DFT results

double perovskite Ba2CoReO6 | r²SCAN+U | bulk over shear modulus 2.23 | longitudinal sound speed 5.41 km/s | transverse sound speed 2.87 km/s | mean sound speed 3.20 km/s | Debye temperature 403 K | minimum lattice thermal conductivity 1.1 W/(m K)